First-principles data

r2SCAN predicts that a bismuth substitutional on tin (BiSn) in Cu<sub>2</sub>CdSnSe<sub>3</sub>Te [P1, No. 1] (1 in 5) has a length of lattice vector a of 5.960 Å, a cell length b of 5.960 Å, a lattice constant c of 7.247 Å, a mean distance between the dopant and its 4 nearest neighbours of 2.842 Å and a volumetric strain based on volume per atom of 0.912 %. SOGGA gives the (10-11) face of La<sub>4</sub>Ga<sub>2</sub>Al [R-3m, No. 166] (13.3 Å film) a calculated electronic band gap of 0.0 eV. HSE12s predicts that AuCuAl [Ama2, No. 40] (remark: doubtful) has a N(E) within ~0.4 eV of E<sub>F</sub> of 0.215 states/eV per atom. AM05 gives the (110) surface of BaCaAu2 [P4/mmm] (5.3 Å film) (remark: doubtful: it includes the strain energy of another functional's geometry) a surface formation energy of 0.7 J m-2.